At the r2SCAN level, a Pt₃W(100) slab (Pmmn) (6.8 Å thick layer) shows a DOS near E_F (about ±0.2 eV) of 0.679 states/eV per atom. At the PBEsol level, a (100)-oriented film of NiTiSi₂ (approximately 11 Å thick, indexed in the ordered unit cell, with Zr on the outermost Ti sites) shows a DOS near E_F (about ±0.2 eV) of 0.712 states/eV per atom. At the HSE06 level, the (110) surface of WRu2Zn (P4/mmm) (6.5 Å film) shows a DOS near E_F (about ±0.2 eV) of 0.644 states/eV per atom. At the r2SCAN+rVV10 level, the (001) surface of TiV3 (Cmcm) (4.2 Å film) shows a DOS near E_F (about ±0.2 eV) of 1.046 states/eV per atom. According to HSE06, an Al₃Cu₇(110) slab (C2/m) (3.6 Å thick layer) has a DOS near E_F (about ±0.2 eV) of 0.357 states/eV per atom. According to r2SCAN, CuNi₂Co₂ (P-3m1) has a DOS near E_F (about ±0.2 eV) of 0.692 states/eV per atom, a spin polarization ratio near the Fermi energy of -58.28 % and a largest on-site spin moment of 1.846 μ_B. According to r2SCAN, an Al₅Co₄Mn(110) slab (P4/mmm) (8.0 Å thick layer) has a DOS near E_F (about ±0.2 eV) of 0.408 states/eV per atom, a spin polarization ratio near the Fermi energy of -16.78 % and a largest on-site spin moment of 3.829 μ_B. According to PBEsol, the (101) surface of Zr4AuGa (P4/mcc) (6.3 Å film) has a DOS near E_F (about ±0.2 eV) of 1.314 states/eV per atom. According to HSE06, an Al₂InC(10-10) slab (P6₃/mmc) (8.1 Å thick layer) has a DOS near E_F (about ±0.2 eV) of 0.077 states/eV per atom. At the HSE06 level, a Ga₃Co₆Fe(010) slab (P2₁/m) (4.0 Å thick layer) shows a DOS near E_F (about ±0.2 eV) of 0.214 states/eV per atom, a spin polarization ratio near the Fermi energy of 32.60 % and a largest on-site spin moment of 3.360 μ_B. At the HSEsol+SOC level, a Zn₂AuMg(100) slab (I-4m2) (10.1 Å thick layer) shows a DOS near E_F (about ±0.2 eV) of 0.271 states/eV per atom. At the HSE12s level, ZrLaTe₃ (C2/m) shows a DOS near E_F (about ±0.2 eV) of 0.554 states/eV per atom. According to r2SCAN, an Al₆FeSi₂(10-10) slab (P-62m) (11.5 Å thick layer) has a DOS near E_F (about ±0.2 eV) of 0.246 states/eV per atom. At the r2SCAN+SOC level, a RhYMg(010) slab (Pnma) (8.1 Å thick layer) (remark: doubtful) shows a DOS near E_F (about ±0.2 eV) of 0.503 states/eV per atom. At the optB88-vdW level, a (100)-oriented film of Ag₃Au₄Pd (thickness ≈ 10 Å, indexed as {110} in the underlying tetragonal cell, Cu substituted for the outermost Ag) shows a DOS near E_F (about ±0.2 eV) of 0.287 states/eV per atom. According to optB88-vdW, an AlAu₃Mn₂(110) slab (P4mm) (9.5 Å thick layer) has a DOS near E_F (about ±0.2 eV) of 0.439 states/eV per atom, a spin polarization ratio near the Fermi energy of -30.06 % and a largest on-site spin moment of 4.192 μ_B.